Computed values

With r²SCAN, we obtain for KRbAuBr₃Cl (space group Pm, no. 6) an average nearest-neighbor distance around Rb (CN = 8) of 3.482 Å and an average nearest-neighbor distance around K (CN = 8) of 3.374 Å.